According to r2SCAN, a free-standing 1.07 nm thick (001) film of titanium disilicide (TiSi2) (space group Cmcm) (conduction along [100] at 300 K, 6 atomic planes thick) (remark: not checked against measurements) has a ballistic conductance per width (Fermi level shifted by -0.2 eV) of 6.65 G₀/nm, a ballistic conductance per width (Fermi level shifted by -0.1 eV) of 5.99 G₀/nm, a ballistic conductance per width (Fermi level shifted by +0.1 eV) of 4.56 G₀/nm and a ballistic conductance per width (Fermi level shifted by +0.2 eV) of 4.14 G₀/nm.